DFT results

At the r²SCAN level, SrCuAgSn2 (space group I-4m2, tetragonal) shows a DOS(EF) (with SOC) of 0.32 per eV per atom. According to r²SCAN, YSc5Au6 (space group Immm) has a DOS(EF) (with SOC) of 0.65 per eV per atom.